DFT results

(101) surface of α-cristobalite SiO<sub>2</sub> with 4.9 Q³ silanols/nm², band of the O-H stretch of OH bonded to Si (one mode per cell) at the reacting site before the step Hf-O-H* + TiCl4 → Hf-O-TiCl3* + HCl (earlier: HfCl4 binds at O-H and loses Cl as HCl, then H2O replaces the grafted group's Cl with OH, releasing HCl (three times)), 1.6 nm² cell by rev-vdW-DF2 (remark: not checked against measurements) → infrared intensity per cell for polarization perpendicular to the surface 6.5 km/mol